According to r2SCAN meta-GGA, Rb2Ge2Se5 (No. 15) has a calculated density of 3.85 g cm⁻³, a decomposition energy ΔEd (compound minus competing phases) of -28 meV atom⁻¹ and a cohesive energy of 3.26 eV per atom. When Rb2Ge2Se5 (phase not stated) is measured, the density is 4.04 g/cm³ (calculated from X-ray cell).
At the r2SCAN meta-GGA level, CoNiSb2 (No. 164) shows a calculated density of 8.92 g cm⁻³, a decomposition energy ΔEd (compound minus competing phases) of 39 meV atom⁻¹, a cohesive energy of 3.73 eV per atom and a total DOS at the Fermi energy of 0.55 per eV per atom.
According to r2SCAN meta-GGA, LaIrC (P42/mmc) has a calculated density of 9.94 g cm⁻³, a decomposition energy ΔEd (compound minus competing phases) of -8 meV atom⁻¹, a cohesive energy of 6.79 eV per atom and a total DOS at the Fermi energy of 0.35 per eV per atom.
According to r2SCAN+rVV10, KCuAl2SeS3 (No. 40) has a calculated density of 2.90 g cm⁻³, a decomposition energy ΔEd (compound minus competing phases) of 94 meV atom⁻¹ and a cohesive energy of 4.17 eV per atom.
At the r2SCAN meta-GGA level, TmAgZn (No. 62) shows a calculated density of 9.51 g cm⁻³, a decomposition energy ΔEd (compound minus competing phases) of 47 meV atom⁻¹ and a total DOS at the Fermi energy of 0.59 per eV per atom.
At the BEEF-vdW level, Ba2SnP2F2 (No. 115) shows a calculated density of 4.72 g cm⁻³.
At the r2SCAN+rVV10 level, La4Lu (No. 166) shows a calculated density of 6.86 g cm⁻³, a decomposition energy ΔEd (compound minus competing phases) of 24 meV atom⁻¹, a cohesive energy of 4.28 eV per atom and a total DOS at the Fermi energy of 1.18 per eV per atom.
At the r2SCAN meta-GGA level, Pd7Be (No. 155) shows a calculated density of 11.03 g cm⁻³, a decomposition energy ΔEd (compound minus competing phases) of 72 meV atom⁻¹, a cohesive energy of 4.18 eV per atom and a total DOS at the Fermi energy of 1.20 per eV per atom.
At the r2SCAN+rVV10 level, CuScTe2 (P3m1) shows a calculated density of 5.91 g cm⁻³, a decomposition energy ΔEd (compound minus competing phases) of 36 meV atom⁻¹ and a cohesive energy of 4.23 eV per atom.
According to r2SCAN meta-GGA, BeCrO4 (beryllium chromate) (No. 82) has a calculated density of 2.33 g cm⁻³ and a cohesive energy of 5.22 eV per atom.
According to r2SCAN meta-GGA, PtTe (R-3m) has a calculated density of 10.89 g cm⁻³, a decomposition energy ΔEd (compound minus competing phases) of 143 meV atom⁻¹, a cohesive energy of 4.21 eV per atom and a total DOS at the Fermi energy of 0.50 per eV per atom.
At the r2SCAN meta-GGA level, La4PdTl12 (No. 123) shows a calculated density of 10.90 g cm⁻³, a decomposition energy ΔEd (compound minus competing phases) of 31 meV atom⁻¹, a cohesive energy of 3.04 eV per atom and a total DOS at the Fermi energy of 0.49 per eV per atom.